Calculated properties

Within HSE06, orthorhombic AlBCaO₄ in Ccc2 is found to have an electronic dielectric constant of 2.47, a n of 1.57, an optical birefringence of 0.046, a sub-bandgap reflectance of 0.050 and an electronic polarisability of 7.11 Å³ per formula unit.
Hole carriers in tetragonal As₂Ca₂OSr₂ in I4/mmm was studied in r2SCAN + spin-orbit coupling, where its Seebeck coefficient α for a doping density of 1e+18/cm³ at 600 K equals 594 μV/K, its Seebeck coefficient α for a doping density of 1e+19/cm³ at 600 K equals 396 μV/K, its Seebeck coefficient α for a doping density of 1e+20/cm³ at 600 K equals 210 μV/K and its Seebeck coefficient α for a doping density of 1e+21/cm³ at 600 K equals 77 μV/K.
trigonal Cl₆NaRb₂Rh in P3̄m1 (at T = 300 K) was studied in r2SCAN+rVV10, where its intragrain lattice thermal conductivity along a for a grain size of 100 nm equals 0.59 W m⁻¹ K⁻¹, its κ_L along b in a single 100 nm grain equals 0.59 W m⁻¹ K⁻¹ and its single-grain lattice thermal conductivity κ_l (c axis, 100 nm grain) equals 0.91 W m⁻¹ K⁻¹.
hexagonal dysprosium sesquioxide was studied in r2SCAN, where its Dy RMS displacement per axis at 298 K equals 0.069 Å and its O RMS displacement per axis at 298 K equals 0.085 Å.
Within r2SCAN, Ca8P5Cl in I-4 (at 600 K) is found to have a phonon frequency at which cumulative κ_lat reaches 50% of the total of 58 cm⁻¹ and a phonon frequency at which cumulative κ_lat reaches 90% of the total of 226 cm⁻¹.
monoclinic Eu₂H₁₀Mg₃ in C2/m was studied in HSE06, where its electronic dielectric constant equals 4.62, its n equals 2.15, its optical birefringence equals 0.034, its sub-bandgap reflectance equals 0.133 and its electronic polarisability equals 21.6 Å³ per formula unit.
Within r2SCAN+rVV10 and HSE06, RuC4O4F6 in P-1 is found to have a static dielectric constant κ of 3.
Within r2SCAN+rVV10, tetragonal GeS₅Sr₄ in I4 is found to have a P_sp of 14.6 μC cm⁻², a barrier height for polarisation switching, upper bound of 25.9 meV per atom, an upper bound on the polar well depth of 25.9 meV per atom, an upper bound on the ideal switching field of 18.6 MV/cm and an energy of the nonpolar reference structure relative to the polar phase of 25.9 meV per atom.
pyrite-type nickel diphosphide was studied in r2SCAN + spin-orbit coupling (remark: The undoped crystal's own electrons and holes change the coefficient by 10 μV/K or more up to 10²⁰ per cm³ at 300 K, up to 10²⁰ at 600 K and up to 10²¹ at 900 K, and the second set's often at heavier doping and lower temperature too. Those values hang on the overlap, and on giving electrons and holes the same relaxation time. r2SCAN can close a real gap. HSE06 gives these bands no gap), where its relaxation-time-normalized electrical conductivity of the undoped crystal at 300 K equals 12 ×10¹⁸ per Ω m s, its relaxation-time-normalized electrical conductivity of the undoped crystal at 600 K equals 23 ×10¹⁸ per Ω m s and its relaxation-time-normalized electrical conductivity of the undoped crystal at 900 K equals 37 ×10¹⁸ per Ω m s.
Within r2SCAN, orthorhombic Ba₄GaO₈Ta in Cmmm is found to have an electronic dielectric constant of 4.15, an ionic part of the relative permittivity of 20.9, a n of 2.04, an optical birefringence of 0.011, a sub-bandgap reflectance of 0.117 and an electronic polarisability of 26.8 Å³ per formula unit.
MnGa2AlS6 in C2/c (at 600 K) was studied in r2SCAN, where its third-order force as a percentage of the second-order force for classical thermal displacements equals 25, its 4ph percentage of the scattering rate of heat-carrying modes equals 17 and its coherence contribution to lattice thermal conductivity in percent equals 17.
The XPS S 2p signal of monoclinic Cu₂S₃Si in Cc (reference: 2H-TaS2, in space group 194) was studied in r2SCAN, where its binding energy below the valence band edge equals 162.68 eV, its core-level shift equals 1.87 eV, its initial-state contribution to the core-level shift equals 1.21 eV and its screening contribution to ΔE_B equals 0.66 eV.
Within r2SCAN, wurtzite-derived MoN₄Zn₃ is found to have a Fröhlich-model mass m* of valence-band holes of 1.6 m_0 and a Frohlich mass (electron) of 1.7 m_0.
Within r2SCAN, monoclinic N₃NbSr₂ in C2/c is found to have an average linear thermal expansion coefficient at 300 K of 9.7 ×10⁻⁶ K⁻¹, an average linear CTE (300–1000 K) of 10.5 ×10⁻⁶ K⁻¹, a full-QHA average linear expansion coefficient α at 300 K of 10.3 ×10⁻⁶ K⁻¹, an average Gruneisen parameter at 300 K of 1.15, a (∂P/∂T)_V at 300 K of 2.2 MPa/K and a relative volume increase due to zero-point motion of 0.52 % of volume.
tetragonal MgN₅Zr₄ in I4/m was studied in r2SCAN (remark: without LO-TO splitting), where its top zone-centre optical mode equals 545 cm⁻¹.
monoclinic AgHfO₅V in C2/c was studied in r2SCAN (remark: has imaginary modes), where its largest imaginary phonon frequency equals -48 cm⁻¹ and its maximum phonon frequency equals 952 cm⁻¹.